First-principles data

Formula	Space group	Case	Method	Mean atomic volume [Å³ per atom]
Cr3Si-type Mo₃Al	-	(001) plane strained biaxially by -1.2%	EAM (force field)	16
GaAl₂B₃N₆	Amm2, #38	pressurized to 4 GPa	LDA	10